Calculated properties

Ag at the Σ7 (0001) twist grain boundary in hcp Ru (one solute atom per 1.33 nm²) was studied in r2SCAN meta-GGA (remark: not checked against measurements), where its E_seg^FS (substitutional site in bulk Ru → as-cleaved surface site, negative = bound) equals -1.77 eV.